DFT results

With SevenNet-0 (machine-learned potential), we obtain for Ta$_{4}$FeCu$_{3}$ [P4/mmm] (constrained to the Zr$_{4}$FeCu$_{3}$ lattice) (remark: doubtful: it relaxed to a cell whose proportions differ from the given one's by over 8%) an elastic stiffness coefficient c$_{44}$ of 53.46 GPa, a polycrystalline Poisson's ratio ν (Hill average) of 0.400, a longitudinal sound velocity v$_{l}$ (polycrystalline) of 3.624 km/s, a shear sound speed (polycrystalline) of 1.477 km/s and an elastic Debye temperature θ$_{D}$ of 193.2 K. Calculations on SnGe$_{3}$Si$_{6}$ [I$\bar{4}$m2] with GFN1-xTB (tight binding) yield an elastic stiffness coefficient c$_{44}$ of 39.04 GPa, a polycrystalline Poisson's ratio ν (Hill average) of 0.310, an empirically estimated Vickers hardness of 5.084 GPa, a longitudinal sound velocity v$_{l}$ (polycrystalline) of 5.854 km/s, a shear sound speed (polycrystalline) of 3.072 km/s and an elastic Debye temperature θ$_{D}$ of 357.1 K.